According to ωB97M-V/SMD//B3LYP-D4 with 12 explicit outer waters, the aqueous equilibrium [Mn(H2O)6]³⁺ + SO4²⁻ ⇌ [Mn(SO4)(H2O)5]⁺ + H2O (ligand, in any protonation state: sulfate) (remark: this method missed its lab check; the method's mean absolute error on like measurements is 2.5 log units) has a decadic logarithm of the complexation constant at 25 °C of 8.8 and a standard free energy of reaction (ΔG°_r, 25 °C) of -50.1 kJ/mol.
According to PBE0-D3(BJ)/SMD//B3LYP-D4 with no outer waters, the formation of [ZnI₂(H₂O)₂] from [ZnI(H₂O)₅]⁺ and I⁻ in aqueous solution with release of 3 H₂O (remark: the same calculation in ωB97M-V/SMD missed its lab check; the method's mean absolute error on like measurements is 10.0 log units) has a decadic logarithm of the complexation constant at 25 °C of 8.4.
At the r²SCAN-D4/SMD//B3LYP-D4 with 12 explicit outer waters level, the aqueous conversion of [Au(NH₂OH)(H₂O)]⁺ and NH₂OH into [Au(NH₂OH)₂]⁺ and H₂O (ligand, in any protonation state: hydroxylamine) (remark: the same calculation in ωB97M-V/SMD missed its lab check; the method's mean absolute error on like measurements is 2.9 log units) shows a decadic logarithm of the complexation constant at 25 °C of 7.7.
According to r²SCAN-D4/SMD//B3LYP-D4 with no outer waters, the reaction [V(H₂O)₆]³⁺ + H₃SiO₄⁻ ⇌ [V(H₃SiO₄)(H₂O)₅]²⁺ + H₂O in aqueous solution (ligand, in any protonation state: silicate) (remark: the same calculation in ωB97M-V/SMD missed its lab check; the method's mean absolute error on like measurements is 10.1 log units) has a decadic logarithm of the complexation constant at 25 °C of 22.6.
At the ωB97M-V/SMD//B3LYP-D4 with 12 explicit outer waters plus a DLPNO-CCSD(T) correction found without them level, the displacement of 2 H₂O from [Pd(C₂H₈N₂)(H₂O)₂]²⁺(aq) by C₂H₈N₂(aq) to form [Pd(C₂H₈N₂)₂]²⁺(aq) (ligand, in any protonation state: ethylenediamine) (remark: the same calculation in ωB97M-V/SMD missed its lab check; the method's mean absolute error on like measurements is 2.3 log units; a structure keeps a stray imaginary mode) shows a decadic logarithm of the complexation constant at 25 °C of 21.4.
According to ωB97M-V/SMD//B3LYP-D4 with 12 explicit outer waters plus a DLPNO-CCSD(T) correction found without them, the reaction of [Cu(H₂O)₄]⁺ with C₉H₆NO⁻ in water yielding dissolved [Cu(C₉H₆NO)(H₂O)] plus 3 H₂O (ligand, in any protonation state: 8-hydroxyquinolinate) (remark: the same calculation in ωB97M-V/SMD missed its lab check; the method's mean absolute error on like measurements is 2.3 log units) has a decadic logarithm of the complexation constant at 25 °C of 11.1.
At the PBE0-D3(BJ)/SMD//B3LYP-D4 with no outer waters level, the aqueous equilibrium [Ag(C2H7NO)(H2O)]⁺ + C2H7NO ⇌ [Ag(C2H7NO)2]⁺ + H2O (ligand, in any protonation state: ethanolamine) (remark: the same calculation in ωB97M-V/SMD missed its lab check; the method's mean absolute error on like measurements is 10.0 log units) shows a decadic logarithm of the complexation constant at 25 °C of 6.8.
At the ωB97M-V/C-PCM//B3LYP-D4 with no outer waters level, the reaction [Mn(H₂O)₆]³⁺ + H₂PO₄⁻ ⇌ [Mn(H₂PO₄)(H₂O)₅]²⁺ + H₂O in aqueous solution (ligand, in any protonation state: phosphate) (remark: the same calculation in ωB97M-V/SMD missed its lab check) shows a decadic logarithm of the complexation constant at 25 °C of 24.4.
According to PBE0-D3(BJ)/SMD//B3LYP-D4 with no outer waters, [Ag(NO₃)(H₂O)₃](aq) + NO₃⁻(aq) ⇌ [Ag(NO₃)₂(H₂O)₂]⁻(aq) + H₂O (ligand, in any protonation state: nitrate) (remark: the same calculation in ωB97M-V/SMD missed its lab check; the method's mean absolute error on like measurements is 10.0 log units) has a decadic logarithm of the complexation constant at 25 °C of -0.7.
At the LC-ωPBE-D3(BJ)/SMD//B3LYP-D4 with no outer waters level, the formation of [Sc(SO₄)₂(H₂O)₄]⁻ and H₂O from aqueous [Sc(SO₄)(H₂O)₅]⁺ and SO₄²⁻ (ligand, in any protonation state: sulfate) (remark: the same calculation in ωB97M-V/SMD missed its lab check; the method's mean absolute error on like measurements is 10.4 log units) shows a decadic logarithm of the complexation constant at 25 °C of 11.5.
At the PBE0-D3(BJ)/SMD//B3LYP-D4 with no outer waters level, the aqueous equilibrium [Cd(C2H7NO)(H2O)4]²⁺ + C2H7NO ⇌ [Cd(C2H7NO)2(H2O)2]²⁺ + 2 H2O (ligand, in any protonation state: ethanolamine) (remark: the same calculation in ωB97M-V/SMD missed its lab check; the method's mean absolute error on like measurements is 10.0 log units) shows a decadic logarithm of the complexation constant at 25 °C of 6.3.
At the ωB97M-V/SMD//B3LYP-D4 with no outer waters level, the formation of [HfCl₄(H₂O)₂] from [HfCl₃(H₂O)₄]⁺ and Cl⁻ in aqueous solution with release of 2 H₂O (remark: this method missed its lab check; the method's mean absolute error on like measurements is 9.3 log units) shows a decadic logarithm of the complexation constant at 25 °C of 8.8 and a standard free energy of reaction (ΔG°_r, 25 °C) of -50.2 kJ/mol.
At the PBE0-D3(BJ)/SMD//B3LYP-D4 with 12 explicit outer waters level, the ligand exchange [Ru(C₅H₇O₂)(H₂O)₄]²⁺ + C₅H₇O₂⁻ ⇄ [Ru(C₅H₇O₂)₂(H₂O)₂]⁺ + 2 H₂O in aqueous medium (ligand, in any protonation state: acetylacetonate) (remark: the same calculation in ωB97M-V/SMD missed its lab check; the method's mean absolute error on like measurements is 3.3 log units) shows a decadic logarithm of the complexation constant at 25 °C of 14.8.
At the r²SCAN-D4/SMD//B3LYP-D4 with 12 explicit outer waters level, the aqueous equilibrium [Pd(C2H3O2)(H2O)3]⁺ + C2H3O2⁻ ⇌ [Pd(C2H3O2)2(H2O)2] + H2O (ligand, in any protonation state: acetate) (remark: the same calculation in ωB97M-V/SMD missed its lab check; the method's mean absolute error on like measurements is 2.9 log units) shows a decadic logarithm of the complexation constant at 25 °C of 0.4.
At the LC-ωPBE-D3(BJ)/SMD//B3LYP-D4 with no outer waters level, [Cu(C₅H₇O₂)(H₂O)](aq) + C₅H₇O₂⁻(aq) ⇌ [Cu(C₅H₇O₂)₂]⁻(aq) + H₂O (ligand, in any protonation state: acetylacetonate) (remark: the same calculation in ωB97M-V/SMD missed its lab check; the method's mean absolute error on like measurements is 10.4 log units) shows a decadic logarithm of the complexation constant at 25 °C of 7.0.
According to ωB97M-V/C-PCM//B3LYP-D4 with no outer waters, the aqueous equilibrium [Fe(C2H4NO2)(H2O)4]⁺ + C2H4NO2⁻ ⇌ [Fe(C2H4NO2)2(H2O)2] + 2 H2O (ligand, in any protonation state: glycinate) (remark: the same calculation in ωB97M-V/SMD missed its lab check) has a decadic logarithm of the complexation constant at 25 °C of 12.7.
At the r²SCAN-D4/SMD//B3LYP-D4 with no outer waters level, the formation of the neutral complex [VO(C₄H₄O₆)(H₂O)₃] from [VO(H₂O)₅]²⁺ and C₄H₄O₆²⁻ with release of 2 H₂O in aqueous solution (ligand, in any protonation state: L-tartrate) (remark: the same calculation in ωB97M-V/SMD missed its lab check; the method's mean absolute error on like measurements is 10.1 log units) shows a decadic logarithm of the complexation constant at 25 °C of 17.4.
According to PBE0-D3(BJ)/SMD//B3LYP-D4 with 12 explicit outer waters, the displacement of 3 H₂O from [Hg(NH₂OH)(H₂O)₅]²⁺(aq) by NH₂OH(aq) to form [Hg(NH₂OH)₂(H₂O)₂]²⁺(aq) (ligand, in any protonation state: hydroxylamine) (remark: the same calculation in ωB97M-V/SMD missed its lab check; the method's mean absolute error on like measurements is 3.3 log units) has a decadic logarithm of the complexation constant at 25 °C of 6.9.
According to r²SCAN-D4/SMD//B3LYP-D4 with no outer waters, the aqueous equilibrium [Cr(SO4)(H2O)5]⁺ + SO4²⁻ ⇌ [Cr(SO4)2(H2O)4]⁻ + H2O (ligand, in any protonation state: sulfate) (remark: the same calculation in ωB97M-V/SMD missed its lab check; the method's mean absolute error on like measurements is 10.1 log units) has a decadic logarithm of the complexation constant at 25 °C of 16.1.
At the LC-ωPBE-D3(BJ)/SMD//B3LYP-D4 with no outer waters level, the complex formation step C₂H₃N₃ + [Bi(C₂H₃N₃)(H₂O)₇]³⁺ ⇌ [Bi(C₂H₃N₃)₂(H₂O)₆]³⁺ + H₂O in aqueous medium (ligand, in any protonation state: 1,2,4-triazole) (remark: the same calculation in ωB97M-V/SMD missed its lab check; the method's mean absolute error on like measurements is 10.4 log units) shows a decadic logarithm of the complexation constant at 25 °C of 0.9.
At the PBE0-D3(BJ)/SMD//B3LYP-D4 with no outer waters level, the formation of the neutral complex [Co(C₇H₄O₃)(H₂O)₄] from [Co(H₂O)₆]²⁺ and C₇H₄O₃²⁻ with release of 2 H₂O in aqueous solution (ligand, in any protonation state: salicylate) (remark: the same calculation in ωB97M-V/SMD missed its lab check; the method's mean absolute error on like measurements is 10.0 log units) shows a decadic logarithm of the complexation constant at 25 °C of 19.2.
According to r²SCAN-D4/SMD//B3LYP-D4 with 12 explicit outer waters, the aqueous equilibrium [Fe(H2O)6]³⁺ + C6H18N4 ⇌ [Fe(C6H19N4)(OH)(H2O)2]³⁺ + 3 H2O (ligand, in any protonation state: triethylenetetramine) (remark: the same calculation in ωB97M-V/SMD missed its lab check; the method's mean absolute error on like measurements is 2.9 log units) has a decadic logarithm of the complexation constant at 25 °C of 20.5.
At the PBE0-D3(BJ)/SMD//B3LYP-D4 with no outer waters level, the complex formation step C₆H₅N₃ + [Fe(C₆H₅N₃)(H₂O)₅]³⁺ ⇌ [Fe(C₆H₅N₃)₂(H₂O)₄]³⁺ + H₂O in aqueous medium (ligand, in any protonation state: benzotriazole) (remark: the same calculation in ωB97M-V/SMD missed its lab check; the method's mean absolute error on like measurements is 10.0 log units) shows a decadic logarithm of the complexation constant at 25 °C of 2.5.
According to ωB97M-V/SMD//B3LYP-D4 with 12 explicit outer waters plus a DLPNO-CCSD(T) correction found without them, the displacement of 2 H₂O from [Pb(C₂H₃N₃)(H₂O)₅]²⁺(aq) by C₂H₃N₃(aq) to form [Pb(C₂H₃N₃)₂(H₂O)₃]²⁺(aq) (ligand, in any protonation state: 1,2,4-triazole) (remark: the same calculation in ωB97M-V/SMD missed its lab check; the method's mean absolute error on like measurements is 2.3 log units) has a decadic logarithm of the complexation constant at 25 °C of -0.5.
At the ωB97M-V/SMD//B3LYP-D4 with 12 explicit outer waters level, the aqueous-phase conversion of [Ce(H₂O)₈]³⁺ to [Ce(C₆H₅O₃)(H₂O)₆]²⁺ by uptake of C₆H₅O₃⁻ and loss of 2 H₂O (ligand, in any protonation state: maltolate) (remark: this method missed its lab check; the method's mean absolute error on like measurements is 2.5 log units) shows a decadic logarithm of the complexation constant at 25 °C of 9.4 and a standard free energy of reaction (ΔG°_r, 25 °C) of -53.5 kJ/mol.
According to ωB97M-V/SMD//B3LYP-D4 with 12 explicit outer waters, the aqueous equilibrium [Zn(C2H3O2)2(H2O)4] + C2H3O2⁻ ⇌ [Zn(C2H3O2)3(H2O)3]⁻ + H2O (ligand, in any protonation state: acetate) (remark: this method missed its lab check; the method's mean absolute error on like measurements is 2.5 log units) has a decadic logarithm of the complexation constant at 25 °C of 0.2 and a standard free energy of reaction (ΔG°_r, 25 °C) of -1.2 kJ/mol.
According to ωB97M-V/SMD//B3LYP-D4 with 12 explicit outer waters plus a DLPNO-CCSD(T) correction found without them, the reaction [Y(H₂O)₈]³⁺ + Br⁻ ⇌ [YBr(H₂O)₇]²⁺ + H₂O in aqueous solution (remark: the same calculation in ωB97M-V/SMD missed its lab check; the method's mean absolute error on like measurements is 2.3 log units; a species may have a lower form) has a decadic logarithm of the complexation constant at 25 °C of -1.1.
According to ωB97M-V/SMD//B3LYP-D4 with 12 explicit outer waters, the ligand exchange [Co(H₂O)₆]²⁺ + C₇H₅N₂⁻ ⇄ [Co(C₇H₆N₂)(OH)(H₂O)₃]⁺ + 2 H₂O in aqueous medium (ligand, in any protonation state: benzimidazole) (remark: this method missed its lab check; the method's mean absolute error on like measurements is 2.5 log units) has a decadic logarithm of the complexation constant at 25 °C of 7.3 and a standard free energy of reaction (ΔG°_r, 25 °C) of -41.4 kJ/mol.
According to ωB97M-V/SMD//B3LYP-D4 with no outer waters, the reaction [Co(H₂O)₆]³⁺ + C₃H₃N₂⁻ ⇌ [Co(C₃H₄N₂)(OH)(H₂O)₄]²⁺ + H₂O in aqueous solution (ligand, in any protonation state: imidazole) (remark: this method missed its lab check; the method's mean absolute error on like measurements is 9.3 log units) has a decadic logarithm of the complexation constant at 25 °C of 32.6 and a standard free energy of reaction (ΔG°_r, 25 °C) of -186.3 kJ/mol.
According to PBE0-D3(BJ)/SMD//B3LYP-D4 with 12 explicit outer waters, [Ti(H₂O)₆]³⁺(aq) + C₆H₅O₇³⁻(aq) ⇌ [Ti(C₆H₆O₇)(OH)(H₂O)₂](aq) + 3 H₂O (ligand, in any protonation state: citrate) (remark: the same calculation in ωB97M-V/SMD missed its lab check; the method's mean absolute error on like measurements is 3.3 log units) has a decadic logarithm of the complexation constant at 25 °C of 17.9.
According to DLPNO-CCSD(T)/CBS//B3LYP-D4 plus ωB97M-V/SMD solvation with no outer waters, the complex formation step C₃H₄N₂ + [Au(C₃H₄N₂)(H₂O)₃]³⁺ ⇌ [Au(C₃H₄N₂)₂(H₂O)₂]³⁺ + H₂O in aqueous medium (ligand, in any protonation state: imidazole) (remark: the same calculation in ωB97M-V/SMD missed its lab check; the method's mean absolute error on like measurements is 9.5 log units) has a decadic logarithm of the complexation constant at 25 °C of 21.6.
At the r²SCAN-D4/SMD//B3LYP-D4 with 12 explicit outer waters level, the binding of Br⁻ to [Mn(H₂O)₆]²⁺ in aqueous solution to form [MnBr(H₂O)₅]⁺ and H₂O (remark: the same calculation in ωB97M-V/SMD missed its lab check; the method's mean absolute error on like measurements is 2.9 log units) shows a decadic logarithm of the complexation constant at 25 °C of -0.1.